Simulation summary

derived from AMSET without the carriers' screening of phonons (r2SCAN's bands fitted to HSE06's, with spin-orbit coupling), and from the phonons' Boltzmann equation (r2SCAN) gives scandium sulfide (Sc2S3) in Fddd a maximum p-type thermoelectric figure of merit at 600 K (κL scaled from 300 K) of 0.14.